Simulation summary

r2SCAN predicts that trigonal Cu3Al2 [P-3m1, trigonal] has a total magnetic moment per atom of 0.0 μ_B/atom.
r²SCAN+rVV10 predicts that orthorhombic CsKHgGe [Ama2, orthorhombic] has a total magnetic moment per atom of 0.0 μ_B/atom.
r2SCAN predicts that monoclinic LaBiHf2O7 [Cc, monoclinic] has a total magnetic moment per atom of 0.0 μ_B/atom.
r²SCAN+U gives NaBiFeNbO6 [R3] a total magnetic moment per atom of 0.0 μ_B/atom.
r2SCAN gives monoclinic CuAsTeSe [P21/c, monoclinic] a total magnetic moment per atom of 0.0 μ_B/atom.
r²SCAN+U predicts that rhombohedral NiTeO3 [R-3, rhombohedral] has a total magnetic moment per atom of 0.0 μ_B/atom.
r²SCAN+U gives PbBiNiNbO6 [R3] a total magnetic moment per atom of 0.0 μ_B/atom.
r2SCAN predicts that LuYPd4Ag4 [Amm2] has a total magnetic moment per atom of 0.0 μ_B/atom.
r2SCAN gives double perovskite Cs2NaScF6 a total magnetic moment per atom of 0.0 μ_B/atom.
r2SCAN predicts that hexagonal VSi2 (remark: the magnetic order is undecided) has a total magnetic moment per atom of 0.1 μ_B/atom.
r2SCAN gives tetragonal Ir4Si5 [P-4c2, tetragonal] a total magnetic moment per atom of 0.0 μ_B/atom.
r²SCAN+U gives Nb4VO5 [R-3m] (remark: the magnetic order is undecided) a total magnetic moment per atom of 0.1 μ_B/atom.
r2SCAN gives Cr3Al2Ge4 [Pmmn] (remark: the magnetic order is undecided) a total magnetic moment per atom of 0.8 μ_B/atom.
r²SCAN+rVV10 gives rhombohedral Ba3Ag2 [R-3, rhombohedral] (remark: the magnetic order is undecided) a total magnetic moment per atom of 0.1 μ_B/atom.
r2SCAN predicts that SiTeS [P21/c] has a total magnetic moment per atom of 0.0 μ_B/atom.
r²SCAN+rVV10 gives AgBiHg2Ti4O12 [Immm] a total magnetic moment per atom of 0.0 μ_B/atom.
r2SCAN gives orthorhombic Li3PS4 [Pna21, orthorhombic] a total magnetic moment per atom of 0.0 μ_B/atom.
rev-vdW-DF2 predicts that HfGeTe4 [Pm] has a total magnetic moment per atom of 0.0 μ_B/atom.
HSE06 gives cubic LiZrPtGa [F-43m, cubic] a total magnetic moment per atom of 0.0 μ_B/atom.
r²SCAN+U predicts that Tl5V3O12 [C2/c] has a total magnetic moment per atom of 0.0 μ_B/atom.
r2SCAN gives rhombohedral LiScS2 [R-3m, rhombohedral] a total magnetic moment per atom of 0.0 μ_B/atom.
optB86b-vdW predicts that trigonal Ti2CH2 [P-3m1, trigonal] has a total magnetic moment per atom of 0.0 μ_B/atom.
r²SCAN+rVV10 predicts that tetragonal LiCuIn2Te4 [I-42m, tetragonal] has a total magnetic moment per atom of 0.0 μ_B/atom.
r2SCAN gives cubic NbNi4Zn [F-43m, cubic] (remark: the magnetic order is undecided) a total magnetic moment per atom of 0.1 μ_B/atom.